Relaxed structures from a DFT study of a Si vacancy near the interface of HfSiO4 on Si(001)

They can include metastable forms and reference structures, such as a clean host or a free molecule. Learned potentials proposed many of the starting structures, and made any amorphous part.

A periodic cell (H4Hf19O88Si122, charge -2), relaxed in r2SCAN:
233
Lattice="10.8885 0 0 0 10.8885 0 -1.2979 0.0441 32.6726" pbc="T T T"
O 3.611 6.803 0.048
O 9.271 1.423 0.126
O 1.252 3.926 0.051
Si 0.283 5.195 0.48
Si 4.839 5.762 0.469
Si 5.659 10.235 0.467
Si 8.129 2.486 0.65
Si 7.461 8.638 0.634
Si 10.365 0.345 0.718
Si 2.574 7.903 0.74
Si 2.315 2.87 0.76
Si 9.364 4.16 1.746
Si 6.518 1.221 1.782
Si 6.483 6.857 1.802
Si 3.877 4.132 1.924
Si 3.875 9.507 1.858
Si 9.219 9.556 1.897
Si 1.076 1.399 2.057
Si 1.14 6.699 2.077
Si 7.93 5.475 3.093
Si 5.237 2.667 3.156
Si 10.598 8.16 3.223
Si 2.512 10.869 3.228
Si 7.895 0.012 3.294
Si 10.622 2.832 3.302
Si 5.161 8.13 3.288
Si 2.548 5.411 3.4
Si 6.618 4.062 4.5
Si 3.865 1.355 4.577
Si 9.275 1.404 4.614
Si 9.242 6.798 4.568
Si 1.134 9.502 4.569
Si 6.546 9.509 4.628
Si 1.13 4.08 4.7
Si 3.872 6.803 4.712
Si -0.216 0.009 5.906
Si 5.277 5.405 5.933
Si 2.51 2.678 5.968
Si 7.933 2.751 5.954
Si 10.628 5.475 5.955
Si 7.92 8.146 5.953
Si 2.475 8.178 5.981
Si 5.199 10.894 5.958
Si 1.148 1.324 7.319
Si 6.578 1.372 7.3
Si 3.89 4.061 7.285
Si 9.301 4.095 7.329
Si 1.109 6.815 7.319
Si 6.593 6.776 7.334
Si 3.843 9.541 7.335
Si 9.311 9.528 7.268
Si -0.201 2.716 8.646
Si 2.512 5.434 8.606
Si 7.965 10.888 8.621
Si 5.236 2.721 8.656
Si 7.956 5.441 8.699
Si 5.214 8.147 8.66
Si -0.238 8.182 8.652
Si 2.498 10.88 8.703
Si 9.339 1.334 9.997
Si 3.897 1.367 10.023
Si 1.19 4.075 9.998
Si 6.593 4.066 10.045
Si 3.853 6.761 10.008
Si 9.329 6.812 10.035
Si 1.132 9.489 10.041
Si 6.62 9.514 9.99
Si -0.166 5.447 11.343
Si 5.272 10.89 11.338
Si 2.568 2.75 11.373
Si 7.985 2.688 11.353
Si 5.221 5.436 11.387
Si 2.485 8.096 11.372
Si 7.958 8.162 11.381
Si -0.218 10.863 11.379
Si 3.897 9.487 12.622
Si 6.645 1.333 12.735
Si 1.208 1.351 12.658
Si 9.349 4.091 12.664
Si 6.563 6.821 12.733
Si 3.913 4.08 12.818
Si 1.147 6.752 12.81
Si 9.292 9.528 12.77
Si -0.155 2.706 13.945
Si 7.952 5.419 14.005
Si 2.633 10.892 13.97
Si 5.311 2.667 14.14
Si -0.254 8.143 14.123
Si 5.231 8.235 14.07
Si 2.551 5.43 14.199
Si 7.894 10.817 14.158
Si 9.354 1.391 15.289
Si 1.23 9.572 15.304
Si 4.308 0.923 15.386
Si 1.188 3.937 15.437
Si 9.16 6.826 15.45
Si 6.67 4.087 15.492
Si 3.912 6.891 15.508
Si 6.309 9.713 15.595
Si -0.037 0.163 16.574
Si -0.436 5.21 16.556
Si 5.697 5.9 16.643
O 3.516 1.674 16.663
Si 8.356 2.937 16.73
Si 7.288 7.684 16.785
Si 2.76 8.556 16.75
Si 2.1 2.393 17.03
O 9.417 4.11 17.214
O 0.984 1.202 17.418
O 3.693 9.665 17.589
H 10.12 10.262 17.605
O 0.295 6.018 17.766
H 5.342 5.517 18.038
O 8.104 2.09 18.097
O 1.959 8.117 18.159
O 7.567 7.674 18.45
O 2.199 3.061 18.51
Hf 0.504 7.224 19.23
Hf 3.145 9.524 19.478
O 9.856 8.644 19.787
O -0.382 0.596 19.88
Hf 8.725 1.822 19.933
O 2.969 0.743 20.011
Hf 1.338 2.205 20.049
O 9.645 5.954 20.004
O 4.007 7.876 20.078
O -0.312 3.34 20.166
O 1.246 9.398 20.161
O 7.524 0.395 20.339
O 4.167 5.201 20.258
Hf 8.172 7.404 20.276
O 1.781 6.389 20.407
O 4.907 2.581 20.476
O 8.145 3.704 20.524
Si -0.25 9.944 20.462
O 5.156 10.69 20.601
Si 9.538 4.479 20.734
Si 3.36 6.543 20.738
Si 4.299 1.146 20.866
Si 4.027 3.839 21.09
O 2.507 3.329 21.206
O 7.545 9.036 21.299
Si 6.608 10.412 21.451
O 6.976 6.292 21.631
O -0.611 9.988 22.047
O 1.274 1.078 22.064
O 9.224 1.754 22.177
O 3.034 9.77 22.213
O 9.85 4.803 22.304
O 3.53 6.671 22.323
O 9.219 7.441 22.386
O 3.875 1.297 22.523
O 4.708 4.069 22.587
O 5.69 9.28 22.641
O 6.821 0.616 22.674
Si 2.543 0.298 22.784
Si 7.902 1.724 23.168
Hf 6.461 5.185 23.239
Si 9.583 6.106 23.234
Hf 7.29 8.058 23.202
Hf -0.291 0.485 23.327
Hf 4.025 8.291 23.309
O 7.066 3.093 23.439
O 5.681 6.976 23.893
O 8.165 5.933 24.056
O 1.99 8.051 24.081
O -0.04 6.224 24.215
O 1.914 0.189 24.266
Hf 4.682 2.829 24.265
O 8.78 1.045 24.401
O 7.797 9.173 24.687
Si 1.251 6.868 24.926
O -0.263 10.099 24.946
O 5.476 1.21 25.021
O 5.568 4.385 25.23
O 2.357 5.715 25.25
O 3.944 9.209 25.197
O 3.019 3.183 25.267
Hf 1.726 9.464 25.773
Hf 8.834 10.345 25.814
Si 2.493 4.414 26.202
O 0.871 7.728 26.244
Si 5.831 1.05 26.579
Si 4.495 9.219 26.72
O 7.395 0.711 26.897
O 1.043 4.238 26.933
O 9.795 1.174 26.984
O 5.599 8.088 27.072
O 5.078 10.653 27.15
O 5.531 2.462 27.27
Hf 5.668 4.397 27.292
O 1.134 10.594 27.291
O 3.55 4.618 27.446
O 8.946 9.192 27.423
O 3.113 9.09 27.533
O 7.599 4.68 27.753
Si 0.158 0.768 27.873
O 1.102 2.003 28.416
Si 5.775 7.624 28.643
Hf 8.355 1.075 28.688
O 5.168 6.116 28.696
Hf 0.577 4.084 28.79
O 9.549 3.19 28.905
Si 8.449 8.879 28.922
Si 8.629 4.581 29.002
O 7.365 7.659 28.994
O 3.527 0.847 29.05
O -0.944 5.595 29.055
O -0.644 0.312 29.235
O 5.229 3.784 29.54
O 7.787 10.247 29.475
Si 2.296 1.681 29.584
O 1.601 5.7 29.648
O 4.884 8.559 29.586
Hf 3.643 5.032 29.747
Hf 3.335 9.787 29.713
O 7.133 2.071 29.773
O -1.108 8.497 29.834
O 2.389 3.293 29.902
O 1.617 8.758 29.948
O 7.698 4.542 30.338
Si 6.523 3.391 30.45
Hf 0.169 7.007 30.435
O 1.581 0.63 30.597
Hf 0.18 10.076 30.769
O 3.98 5.355 31.608
O 3.873 10.266 31.574
O -0.945 6.065 31.727
H 6.583 8.287 31.931
O 6.109 3.171 31.979
O 0.398 8.4 32.073
O -1.036 10.777 32.064
H 1.727 2.215 32.338

A periodic cell (H4Hf19O88Si122, charge -2), relaxed in r2SCAN:
233
Lattice="10.8885 0 0 0 10.8885 0 -1.2979 0.0441 32.6726" pbc="T T T"
O 3.595 6.826 0.039
O 9.259 1.45 0.128
O 1.226 3.956 0.053
Si 0.26 5.23 0.47
Si 4.825 5.786 0.456
Si 5.642 10.263 0.457
Si 8.113 2.511 0.642
Si 7.445 8.673 0.633
Si 10.355 0.369 0.705
Si 2.562 7.929 0.734
Si 2.294 2.903 0.756
Si 9.334 4.199 1.733
Si 6.492 1.259 1.773
Si 6.459 6.894 1.796
Si 3.85 9.547 1.847
Si 3.853 4.169 1.918
Si 9.199 9.595 1.894
Si 1.054 1.435 2.05
Si 1.112 6.74 2.066
Si 7.902 5.514 3.088
Si 2.487 0.02 3.225
Si 5.21 2.708 3.154
Si 10.575 8.201 3.223
Si 7.869 0.055 3.285
Si 10.592 2.873 3.288
Si 5.136 8.175 3.281
Si 2.52 5.455 3.39
Si 6.583 4.111 4.499
Si 3.827 1.406 4.577
Si 9.239 1.455 4.606
Si 9.206 6.846 4.564
Si 1.104 9.552 4.57
Si 6.517 9.559 4.62
Si 1.092 4.133 4.685
Si 3.836 6.854 4.701
Si 10.635 0.064 5.907
Si 5.237 5.461 5.932
Si 5.168 0.057 5.955
Si 2.463 2.741 5.964
Si 7.898 2.801 5.953
Si 10.593 5.524 5.954
Si 2.443 8.23 5.982
Si 7.882 8.2 5.953
Si 1.097 1.398 7.32
Si 6.538 1.429 7.301
Si 3.835 4.129 7.284
Si 9.255 4.155 7.33
Si 6.545 6.839 7.336
Si 1.067 6.875 7.316
Si 3.803 9.605 7.331
Si 9.263 9.593 7.269
Si 7.916 0.06 8.638
Si 2.463 5.502 8.623
Si -0.276 8.252 8.65
Si 2.464 0.075 8.692
Si -0.264 2.777 8.668
Si 5.181 2.784 8.65
Si 7.904 5.501 8.702
Si 5.17 8.216 8.675
Si 3.859 1.436 10.039
Si 9.261 1.404 10.03
Si 1.138 4.137 10.009
Si 6.522 4.13 10.04
Si 3.8 6.844 10.026
Si 9.275 6.889 10.024
Si 1.091 9.59 10.02
Si 6.568 9.585 10.018
Si -0.231 5.524 11.333
Si -0.259 0.046 11.388
Si 5.229 0.08 11.387
Si 7.86 2.738 11.385
Si 2.522 2.815 11.389
Si 5.164 5.502 11.394
Si 2.449 8.239 11.369
Si 7.914 8.23 11.4
Si 9.239 4.171 12.619
Si 1.169 1.408 12.678
Si 1.071 6.904 12.738
Si 6.503 6.888 12.741
Si 3.847 9.604 12.693
Si 3.857 4.157 12.834
Si 9.236 9.623 12.779
Si 6.54 1.41 12.856
Si -0.249 2.8 13.865
Si 7.865 5.461 14.02
Si 2.587 0.117 14.08
Si 2.487 5.621 14.084
Si -0.323 8.225 14.126
Si 5.224 8.332 14.109
Si 7.873 10.886 14.235
Si 5.129 2.708 14.274
Si 1.029 4.205 15.207
Si 9.393 1.472 15.321
Si 1.187 9.6 15.334
Si 9.076 6.896 15.43
Si 6.604 4.107 15.523
Si 3.887 6.953 15.483
Si 4.16 0.989 15.646
Si 6.355 9.704 15.699
O 1.996 3.228 16.103
Si -0.525 5.315 16.516
Si -0.012 0.206 16.632
Si 5.641 5.933 16.651
Si 8.343 2.982 16.752
Si 7.263 7.683 16.805
Si 2.747 8.579 16.762
Si 2.478 2.036 17.063
O 9.377 4.188 17.21
O 1.123 1.098 17.536
O 3.677 9.668 17.629
H 10.058 10.34 17.619
O 0.281 6.067 17.714
H 5.25 5.57 18.04
O 8.151 2.099 18.11
O 1.993 8.073 18.174
O 2.645 2.711 18.545
O 7.589 7.608 18.463
Hf 0.549 7.161 19.251
Hf 3.177 9.4 19.519
O 9.889 8.568 19.784
O -0.313 0.495 19.882
Hf 8.814 1.748 19.919
Hf 1.449 2.05 19.966
O 9.728 5.875 19.995
O 3.05 0.579 20.079
O -0.186 3.255 20.089
O 4.084 7.755 20.055
O 1.279 9.27 20.219
O 7.63 0.305 20.336
O 4.235 5.088 20.258
Hf 8.22 7.301 20.271
O 1.854 6.277 20.373
O 4.986 2.463 20.496
O 8.269 3.626 20.531
Si -0.215 9.851 20.483
O 5.259 10.589 20.619
Si 9.673 4.387 20.708
Si 3.428 6.434 20.727
Si 4.388 1.028 20.894
Si 4.077 3.718 21.071
O 2.559 3.205 21.174
O 7.606 8.935 21.303
Si 6.708 10.329 21.445
O 7.019 6.198 21.62
O 1.333 0.968 22.027
O -0.59 9.908 22.064
O 9.302 1.686 22.165
O 3.108 9.664 22.211
O 9.996 4.718 22.277
O 3.587 6.591 22.312
O 9.276 7.335 22.369
O 3.937 1.196 22.541
O 4.741 3.97 22.58
O 6.903 0.53 22.671
O 5.76 9.182 22.669
Si 2.598 0.195 22.76
Si 7.974 1.657 23.149
Hf 6.514 5.079 23.219
Si 9.656 6.002 23.213
Hf 7.351 7.957 23.204
Hf -0.228 0.417 23.317
Hf 4.095 8.195 23.323
O 7.139 3.023 23.409
O 5.745 6.874 23.903
O 8.234 5.802 24.021
O 2.038 7.989 24.079
O 1.955 0.111 24.24
O 0.007 6.157 24.224
Hf 4.668 2.76 24.261
O 8.845 0.985 24.39
O 7.873 9.081 24.68
Si 1.296 6.811 24.924
O 5.503 1.166 25.02
O -0.214 10.042 24.953
O 5.589 4.296 25.219
O 2.411 5.664 25.245
O 3.98 9.154 25.199
O 3.018 3.117 25.279
Hf 1.756 9.412 25.766
Hf 8.873 10.288 25.799
Si 2.516 4.366 26.202
O 0.916 7.671 26.244
Si 5.864 1.006 26.575
Si 4.524 9.184 26.722
O 7.427 0.656 26.878
O 1.06 4.221 26.93
O -1.065 1.144 26.966
O 5.635 8.062 27.08
O 5.097 10.622 27.156
O 5.583 2.414 27.284
Hf 5.689 4.35 27.28
O 1.176 10.574 27.275
O 3.574 4.569 27.445
O 8.972 9.149 27.418
O 3.142 9.049 27.538
O 7.616 4.664 27.744
Si 0.189 0.743 27.852
O 1.119 1.985 28.408
Hf 8.38 1.056 28.665
O 5.182 6.09 28.69
Si 5.796 7.595 28.65
Hf 0.594 4.069 28.784
O 9.568 3.176 28.89
Si 8.466 8.858 28.917
Si 8.647 4.567 28.992
O 7.384 7.636 29.01
O 3.528 0.821 29.052
O -0.926 5.581 29.052
O -0.622 0.288 29.212
O 5.246 3.76 29.527
O 7.807 10.231 29.457
Si 2.304 1.666 29.584
O 1.619 5.689 29.639
O 4.9 8.528 29.594
Hf 3.661 5.014 29.737
Hf 3.351 9.758 29.697
O 7.165 2.051 29.769
O -1.092 8.489 29.833
O 2.404 3.279 29.898
O 1.622 8.755 29.947
O 7.716 4.525 30.328
Si 6.544 3.371 30.433
Hf 0.187 7.007 30.425
O 1.576 0.642 30.615
Hf 0.184 10.083 30.77
O 3.974 5.367 31.602
O 3.871 10.263 31.562
O -0.953 6.091 31.717
H 6.569 8.322 31.931
O 6.104 3.174 31.959
O 0.389 8.416 32.067
O -1.048 10.798 32.051
H 1.706 2.249 32.334

A periodic cell (H4Hf19O88Si122, charge -2), relaxed in r2SCAN:
233
Lattice="10.8885 0 0 0 10.8885 0 -1.2979 0.0441 32.6726" pbc="T T T"
O 9.296 1.418 0.133
O 1.259 3.927 0.059
O 3.637 6.812 0.079
Si 4.867 5.761 0.42
Si 5.655 10.225 0.396
Si 0.295 5.207 0.452
Si 8.151 2.487 0.629
Si 7.475 8.635 0.602
Si 10.397 0.332 0.689
Si 2.331 2.868 0.74
Si 2.579 7.919 0.701
Si 9.381 4.16 1.738
Si 6.526 1.211 1.75
Si 6.505 6.852 1.78
Si 3.888 9.514 1.836
Si 3.9 4.13 1.896
Si 9.235 9.547 1.874
Si 1.097 1.394 2.042
Si 1.152 6.712 2.052
Si 7.945 5.472 3.095
Si 5.248 2.662 3.151
Si 10.609 8.153 3.226
Si 2.528 10.869 3.234
Si 10.638 2.824 3.296
Si 5.177 8.132 3.268
Si 7.904 10.891 3.274
Si 2.559 5.41 3.378
Si 6.626 4.059 4.506
Si 3.873 1.359 4.594
Si 9.284 1.393 4.604
Si 9.255 6.792 4.584
Si 1.144 9.499 4.575
Si 6.56 9.502 4.623
Si 1.145 4.077 4.692
Si 3.886 6.801 4.695
Si -0.21 10.893 5.931
Si 2.509 2.688 6.003
Si 7.945 2.737 5.965
Si 5.281 5.403 5.953
Si 10.648 5.458 5.984
Si 7.925 8.144 5.983
Si 2.492 8.168 5.996
Si 5.218 10.878 5.98
Si 6.6 1.354 7.327
Si 3.897 4.067 7.325
Si 1.136 6.803 7.346
Si 9.324 9.522 7.304
Si 1.144 1.323 7.359
Si 9.313 4.07 7.355
Si 6.598 6.765 7.369
Si 3.864 9.517 7.366
Si -0.212 2.7 8.725
Si 5.246 2.706 8.69
Si 2.534 5.442 8.685
Si 7.961 5.412 8.737
Si 5.228 8.134 8.733
Si -0.216 8.168 8.689
Si 2.507 10.866 8.737
Si 7.978 10.878 8.686
Si 9.32 1.326 10.107
Si 3.901 1.357 10.06
Si 6.59 4.038 10.094
Si 1.192 4.076 10.052
Si 3.869 6.768 10.126
Si 9.331 6.801 10.059
Si 1.147 9.482 10.084
Si 6.625 9.516 10.062
Si 2.571 2.734 11.422
Si -0.167 5.453 11.397
Si 7.971 8.137 11.435
Si 5.265 10.888 11.419
Si 7.919 2.664 11.475
Si 5.244 5.382 11.489
Si 2.505 8.152 11.484
Si -0.182 10.841 11.459
Si 1.284 1.308 12.739
Si 9.343 4.08 12.7
Si 6.605 6.783 12.813
Si 3.913 9.546 12.783
Si 9.324 9.475 12.825
Si 6.564 1.305 12.907
Si 3.914 4.004 12.915
Si 1.154 6.769 12.858
Si -0.162 2.661 13.938
Si 8.02 5.418 14.12
Si 2.764 0.136 14.213
Si 2.556 5.422 14.219
Si -0.199 8.151 14.232
Si 5.252 8.197 14.154
Si 7.876 10.723 14.21
Si 5.212 2.611 14.407
Si 9.339 1.328 15.258
Si 1.312 9.63 15.345
Si 1.154 3.942 15.383
Si 6.658 4.085 15.532
Si 9.247 6.816 15.606
Si 3.89 6.862 15.564
Si 6.348 9.62 15.692
Si 4.106 1.278 16.153
Si -0.037 0.163 16.581
Si 8.29 2.829 16.695
Si -0.411 5.078 16.7
Si 5.69 5.883 16.698
Si 7.289 7.668 16.839
Si 2.119 2.397 16.928
Si 2.601 8.408 16.861
O 9.349 3.99 17.145
O 0.93 1.282 17.369
H 10.106 10.256 17.587
O 4.849 1.154 17.738
O 1.343 7.771 17.655
O 8.072 1.966 18.037
O 3.487 9.145 18.037
O 0.343 5.439 18.067
H 5.363 5.508 18.1
O 2.298 3.069 18.4
O 7.521 7.681 18.48
Hf 0.444 7.022 19.189
Si 4.584 1.185 19.331
O 3 0.77 19.644
O 9.89 8.573 19.723
O -0.352 0.52 19.787
Hf 8.781 1.768 19.87
Hf 1.412 2.202 19.974
O 9.568 5.923 19.989
O 1.308 9.311 20.025
Hf 3.269 9.567 19.956
O 4.965 2.582 20.061
O 7.478 0.439 20.234
O -0.267 3.323 20.163
O 5.145 10.732 20.239
O 4.198 5.195 20.287
Hf 8.166 7.431 20.307
O 8.163 3.635 20.431
O 1.819 6.412 20.391
Si -0.188 9.87 20.356
Si 9.526 4.434 20.704
O 4.006 7.869 20.754
Si 4.159 3.706 20.939
Si 3.32 6.384 20.968
O 2.619 3.275 21.093
O 7.526 9.118 21.235
Si 6.514 10.492 21.334
O 6.969 6.329 21.615
O 1.28 1.121 21.935
O -0.508 9.917 21.949
O 9.244 1.686 22.076
O 3.037 9.94 22.124
O 9.774 4.814 22.273
O 4.901 3.918 22.41
O 9.183 7.481 22.354
O 6.771 0.716 22.547
O 5.62 9.384 22.49
O 3.356 6.354 22.569
Si 2.554 0.464 22.762
O 3.749 1.487 22.943
Si 7.916 1.745 23.072
Hf 7.209 8.143 23.121
Hf 3.962 8.215 23.122
Hf -0.287 0.431 23.226
Hf 6.484 5.159 23.238
Si 9.537 6.135 23.196
O 7.262 3.194 23.367
O 5.614 7.069 23.764
O 1.944 8.073 23.945
O 1.735 0.167 24.146
Hf 4.602 2.778 24.141
O 8.14 5.995 24.05
O -0.05 6.225 24.137
O 8.775 1.021 24.303
O 7.691 9.213 24.656
Si 1.248 6.878 24.823
O -0.333 10.041 24.883
O 5.692 1.383 24.964
O 5.591 4.503 25.145
O 3.886 9.198 25.065
O 2.349 5.748 25.222
O 3.033 3.212 25.286
Hf 1.673 9.487 25.643
Hf 8.789 10.367 25.737
O 0.876 7.746 26.143
Si 2.502 4.454 26.172
Si 5.864 1.139 26.526
Si 4.474 9.275 26.577
O 7.388 0.72 26.919
O 9.788 1.205 26.932
O 1.051 4.279 26.916
O 5.6 8.174 26.993
O 5.013 10.744 26.954
Hf 5.683 4.461 27.15
O 1.145 10.623 27.194
O 5.552 2.53 27.264
O 3.558 4.668 27.427
O 8.952 9.24 27.379
O 3.136 9.13 27.469
O 7.606 4.715 27.705
Si 0.164 0.784 27.79
O 1.107 2.015 28.364
Si 5.774 7.671 28.549
O 5.187 6.154 28.612
Hf 8.373 1.1 28.656
Hf 0.583 4.095 28.754
O 9.55 3.216 28.869
O 7.361 7.702 28.922
Si 8.452 8.915 28.867
O 3.534 0.853 29.007
Si 8.625 4.606 28.954
O -0.945 5.62 29.03
O -0.617 0.317 29.17
Si 2.301 1.696 29.526
O 4.892 8.581 29.532
O 7.816 10.274 29.469
O 5.226 3.809 29.564
O 1.6 5.715 29.628
Hf 3.332 9.781 29.597
Hf 3.676 5.051 29.666
O 7.155 2.087 29.77
O -1.11 8.509 29.791
O 2.396 3.308 29.852
O 1.603 8.769 29.877
O 7.708 4.569 30.303
Si 6.54 3.413 30.424
Hf 0.157 7.01 30.366
O 1.582 0.654 30.555
Hf 0.193 10.092 30.696
O 3.86 10.249 31.52
O 3.984 5.388 31.562
O -0.931 6.075 31.711
H 6.613 8.266 31.911
O 6.152 3.194 31.971
O 0.433 8.405 32.027
O -1 10.773 32.045
H 1.729 2.208 32.314

A periodic cell (H4Hf19O88Si122, charge -2), relaxed in r2SCAN:
233
Lattice="10.8885 0 0 0 10.8885 0 -1.2979 0.0441 32.6726" pbc="T T T"
O 9.313 1.414 0.14
O 1.274 3.919 0.072
O 3.652 6.807 0.083
Si 4.88 5.752 0.412
Si 5.663 10.217 0.389
Si 0.307 5.199 0.454
Si 8.165 2.482 0.63
Si 7.488 8.632 0.606
Si 10.412 0.325 0.693
Si 2.589 7.912 0.697
Si 2.349 2.861 0.75
Si 9.393 4.155 1.744
Si 6.539 1.206 1.751
Si 6.518 6.846 1.779
Si 3.898 9.508 1.836
Si 3.917 4.128 1.903
Si 9.247 9.546 1.882
Si 1.112 1.387 2.05
Si 1.164 6.709 2.054
Si 7.959 5.471 3.1
Si 5.266 2.661 3.158
Si 10.625 8.152 3.234
Si 2.543 10.864 3.243
Si 10.654 2.82 3.303
Si 5.192 8.128 3.27
Si 7.918 10.891 3.281
Si 2.575 5.411 3.383
Si 6.643 4.059 4.517
Si 3.89 1.358 4.602
Si 9.3 1.393 4.615
Si 9.27 6.791 4.59
Si 1.16 9.496 4.59
Si 6.575 9.501 4.628
Si 1.161 4.077 4.699
Si 3.902 6.801 4.703
Si -0.194 10.895 5.945
Si 2.527 2.689 6.011
Si 7.964 2.739 5.98
Si 5.298 5.405 5.964
Si -0.225 5.461 5.991
Si 7.942 8.145 5.991
Si 2.511 8.166 6.013
Si 5.238 10.879 5.988
Si 6.619 1.354 7.34
Si 3.914 4.067 7.338
Si 9.338 9.523 7.317
Si 1.164 1.327 7.373
Si 9.335 4.076 7.371
Si 1.151 6.799 7.362
Si 6.617 6.769 7.38
Si 3.885 9.522 7.38
Si -0.188 2.705 8.743
Si 5.264 2.707 8.703
Si 2.544 5.433 8.703
Si 5.249 8.141 8.749
Si -0.192 8.177 8.704
Si 7.994 10.879 8.704
Si 7.983 5.421 8.752
Si 2.533 10.875 8.754
Si 9.344 1.329 10.119
Si 3.925 1.363 10.089
Si 6.608 4.043 10.1
Si 1.22 4.06 10.093
Si 3.873 6.777 10.126
Si 9.355 6.814 10.073
Si 1.173 9.497 10.103
Si 6.638 9.525 10.092
Si -0.141 5.462 11.41
Si 2.603 2.716 11.486
Si 7.934 2.66 11.479
Si 5.244 5.389 11.475
Si 2.529 8.165 11.503
Si 8.006 8.158 11.454
Si -0.143 10.866 11.482
Si 5.274 10.895 11.461
Si 9.366 4.073 12.688
Si 1.322 1.284 12.83
Si 6.598 6.795 12.774
Si 3.925 9.548 12.837
Si 9.364 9.518 12.843
Si 6.588 1.313 12.936
Si 3.949 4.026 12.95
Si 1.179 6.783 12.873
Si -0.124 2.698 13.961
Si 7.987 5.406 14.045
Si 2.583 5.453 14.245
Si -0.185 8.162 14.239
Si 5.316 8.22 14.164
Si 7.922 10.756 14.243
Si 2.743 0.039 14.361
Si 5.247 2.627 14.442
Si 9.383 1.387 15.289
Si 1.143 4.019 15.42
Si 6.714 4.103 15.548
Si 9.159 6.846 15.473
Si 3.959 6.881 15.568
Si 1.283 9.509 15.56
Si 6.393 9.648 15.711
Si 4.053 1.347 16.166
Si -0.05 0.193 16.649
Si -0.445 5.27 16.603
Si 8.404 2.947 16.736
Si 5.732 5.886 16.701
Si 7.307 7.681 16.803
Si 2.086 2.469 16.96
Si 2.854 8.433 17.006
O 9.454 4.123 17.236
O 0.921 1.322 17.429
O 4.824 1.22 17.702
H 10.019 10.362 17.654
O 0.308 6.108 17.757
O 3.769 9.528 17.825
O 8.134 2.066 18.052
H 5.398 5.524 18.106
O 2.265 3.132 18.431
O 7.567 7.651 18.44
O 2.232 7.798 18.408
Si 4.534 1.124 19.298
Hf 0.533 7.189 19.338
O 2.947 0.707 19.587
O 9.848 8.611 19.731
O -0.414 0.553 19.812
Hf 3.19 9.442 19.775
Hf 8.739 1.82 19.909
Hf 1.38 2.15 19.952
O 4.909 2.518 20.048
O 9.668 5.947 19.97
O -0.269 3.323 20.132
O 1.204 9.337 20.086
O 7.428 0.47 20.2
O 5.107 10.663 20.174
O 4.08 5.141 20.26
Hf 8.165 7.395 20.276
O 8.174 3.712 20.437
Si -0.284 9.92 20.406
O 1.651 6.276 20.63
Si 9.572 4.463 20.69
O 3.88 7.805 20.717
Si 4.104 3.649 20.917
Si 3.227 6.311 21.006
O 2.577 3.195 21.106
O 7.499 9.099 21.162
Si 6.477 10.468 21.272
O 6.941 6.33 21.577
O 1.248 1.075 21.909
O -0.63 9.946 21.987
O 3.028 9.904 22.037
O 9.2 1.718 22.093
O 9.822 4.81 22.262
O 9.167 7.458 22.328
O 4.876 3.89 22.365
O 5.6 9.349 22.433
O 6.755 0.655 22.524
O 3.425 6.311 22.596
Si 2.547 0.413 22.703
O 3.74 1.439 22.924
Si 7.861 1.713 23.078
Hf 7.198 8.144 23.075
Hf 3.942 8.213 23.079
Hf -0.305 0.453 23.249
Hf 6.422 5.174 23.209
Si 9.527 6.118 23.183
O 7.142 3.133 23.376
O 5.623 7.077 23.754
O 1.933 8.047 23.916
O 8.117 5.938 24.001
O 1.733 0.117 24.097
Hf 4.643 2.725 24.094
O -0.086 6.235 24.155
O 8.739 1.004 24.307
O 7.694 9.187 24.627
Si 1.24 6.861 24.812
O -0.34 10.051 24.888
O 5.688 1.315 24.958
O 3.882 9.18 25.047
O 5.578 4.5 25.124
O 3.072 3.193 25.248
O 2.33 5.719 25.201
Hf 1.676 9.475 25.621
Hf 8.769 10.339 25.731
Si 2.517 4.42 26.14
O 0.887 7.737 26.131
Si 5.857 1.106 26.523
Si 4.47 9.247 26.562
O 7.383 0.689 26.922
O 9.784 1.183 26.925
O 1.067 4.231 26.891
O 5.596 8.146 26.979
O 5.009 10.712 26.964
Hf 5.682 4.441 27.119
O 5.555 2.509 27.243
O 1.161 10.623 27.168
O 3.562 4.645 27.405
O 8.948 9.211 27.369
O 3.134 9.102 27.457
O 7.607 4.696 27.685
Si 0.166 0.763 27.776
O 1.1 1.993 28.364
Si 5.774 7.645 28.534
Hf 8.377 1.078 28.65
O 5.191 6.126 28.599
Hf 0.588 4.077 28.729
O 9.553 3.199 28.851
Si 8.625 4.588 28.934
O 7.36 7.68 28.913
Si 8.453 8.891 28.861
O 3.524 0.832 29.005
O -0.943 5.602 29.014
O -0.612 0.284 29.154
Si 2.294 1.678 29.526
O 4.892 8.551 29.521
O 7.822 10.252 29.465
O 5.223 3.78 29.567
O 1.602 5.698 29.609
Hf 3.337 9.758 29.583
Hf 3.681 5.028 29.652
O 7.161 2.067 29.768
O 2.394 3.291 29.842
O -1.11 8.486 29.785
O 1.604 8.756 29.866
O 7.709 4.554 30.284
Si 6.546 3.395 30.417
Hf 0.16 6.988 30.353
O 1.574 0.646 30.564
Hf 0.195 10.075 30.692
O 3.867 10.229 31.513
O 3.984 5.377 31.552
O -0.92 6.056 31.708
H 6.633 8.264 31.917
O 6.171 3.186 31.97
O 0.443 8.388 32.02
O -0.993 10.757 32.048
H 1.749 2.203 32.325
